{"compound": "reaction Rh(acac)3* + H* → Rh(acac)2* + Hacac* on Rh(111)", "system": "Hacac: acetylacetone (enol), acac: acetylacetonate", "method": "RPBE//rev-vdW-DF2", "remark": "this method puts whole depositions too far uphill", "energy of reaction with all species adsorbed separately [eV]": -0.27}
{"compound": "decomposition of adsorbed Al(acac)(CH3CH(CH2)CH3)2 to adsorbed Al(CH3CH(CH2)CH3)2 and adsorbed acetylacetonate on the Al/Ni-terminated (110) surface of NiAl", "system": "acac: acetylacetonate", "method": "rev-vdW-DF2", "remark": "this method puts whole depositions too far uphill", "energy of reaction with all species adsorbed separately [eV]": 0.37}
{"compound": "the reaction Ru(C2H5)F4* + H* → RuF4* + C2H6* on Ru(0001)", "method": "RPBE//rev-vdW-DF2", "remark": "this method puts whole depositions too far uphill", "energy of reaction with all species adsorbed separately [eV]": -0.08}
{"compound": "reaction MoO2Cl2* + SiCl3* → MoO2Cl* + SiCl4* on Si-terminated hexagonal MoSi2(10-11)", "method": "optB88-vdW//rev-vdW-DF2", "remark": "this method puts whole depositions too far uphill", "energy of reaction with all species adsorbed separately [eV]": 0.26}
{"compound": "conversion of the ring species cyclo[C(CHCH2)CHCHCHCH]* to cyclo[C(CHCH)CHCHCHCH]* with release of H* onto Co(0001)", "method": "rev-vdW-DF2", "remark": "not checked against measurements", "energy of reaction with all species adsorbed separately [eV]": -0.02}
{"compound": "CH2CCH2* → CH2CCH* + H* on Mo(111)", "method": "RPBE//rev-vdW-DF2", "remark": "not checked against measurements", "energy of reaction with all species adsorbed separately [eV]": -0.56}
{"compound": "COH_ads → CO_ads + H_ads on silicon-terminated CoSi2(111)", "method": "RPBE//rev-vdW-DF2", "remark": "not checked against measurements", "energy of reaction with all species adsorbed separately [eV]": -1.45}
{"compound": "the reaction SiH4* + Br* → SiH3* + HBr* on Si-terminated Mo3Si(110)", "method": "rev-vdW-DF2", "remark": "not checked against measurements", "energy of reaction with all species adsorbed separately [eV]": 1.11}
{"compound": "SiI3CH2CHCH2* → CH2CHCH2* + SiI3* reaction on silicon-terminated PtSi(011) (axes b < a < c)", "method": "optB88-vdW//rev-vdW-DF2", "remark": "not checked against measurements; a pose with a barely broken bond is lower", "energy of reaction with all species adsorbed separately [eV]": -0.49}
{"compound": "amorphous SiO2 with 4.1×10¹⁴ OH/cm²", "system": "reaction O-H* + HfCp(OMe)3 → O-Hf(C5H5)(OMe)2* + MeOH (HfCp(OMe)3 = (cyclopentadienyl)trimethoxohafnium), 1.45 nm² surface unit cell", "method": "ωB97M-V//r2SCAN+rVV10", "remark": "not checked against measurements; one patch of a glass that a learned potential made; the slab has a lower form", "reaction energy from the separated reactants to the adsorbed products [eV]": -1.81, "ΔEr for non-interacting reactants going to non-interacting products [eV]": -1.18, "energy cost of desorbing the volatile by-product [eV]": 0.64}
{"compound": "the reaction HN(CH3)2* → N(CH3)2* + H* on Si-terminated ZrSi2(021) (axes c < a < b)", "method": "optB88-vdW//rev-vdW-DF2", "remark": "not checked against measurements", "energy of reaction with all species adsorbed separately [eV]": -0.95}
{"compound": "amorphous HfO2 with 6.7 OH per nm²", "system": "reaction [C4H9S]* + HfCl4 → Cl* + [C4H9S]HfCl3 at a full inhibitor layer of butanethiol (bound by BuSH + OH* → C4H9S* + H2O; 3.3 per nm²), less one molecule per cell,, 1.19 nm² cell", "method": "r2SCAN+rVV10", "remark": "not checked against measurements; one patch of a glass that a learned potential made; the separated products may be too high", "ΔEr for non-interacting reactants going to non-interacting products [eV]": 0.55}
{"compound": "surface step SiF3CH3(ads) → SiF2CH3(ads) + F(ads) on CsCl-structured RuSi(110) with mixed Ru/Si termination", "method": "rev-vdW-DF2", "remark": "not checked against measurements", "energy of reaction with all species adsorbed separately [eV]": -0.01}
{"compound": "the reaction Ta(NH2)Br5* → Ta(HBr)(NH)Br4* on N-terminated ε-TaN(10-11)", "method": "r2SCAN+rVV10//rev-vdW-DF2", "remark": "this method puts whole depositions too far uphill", "energy of reaction with all species adsorbed separately [eV]": 1.49}
{"compound": "otherwise H-covered 4H-SiC(0001) with bilayer steps", "system": "reaction Cl* + H* → HCl(g) (recombinative desorption) at an atom of a step's edge and a top atom bonded to it (C-Cl and Si-H), 2.62 nm² cell", "method": "HSE06-D3(BJ)//r2SCAN+rVV10", "remark": "not checked against measurements; other bonds change too; the surface rearranged as it relaxed", "net reaction energy to the desorbed, separated products [eV]": 1.92}
{"compound": "a-Si3N4 slab terminated by NH2 (4.3 nm⁻²) and NH (4.3 nm⁻²)", "system": "reaction N-H* + MoCl5 → N-MoCl4* + HCl at a full inhibitor layer of pivalic acid (bound by tBuCOOH + NH2* → C5H9O2* + NH3; 3.4 per nm²), less one molecule per cell,, 1.16 nm² surface unit cell", "method": "rev-vdW-DF2//r2SCAN+rVV10", "remark": "not checked against measurements; its edge-sharing tetrahedra may be unusually reactive; one patch of a glass that a learned potential made; the slab has a lower form", "ΔEr for non-interacting reactants going to non-interacting products [eV]": 0.19}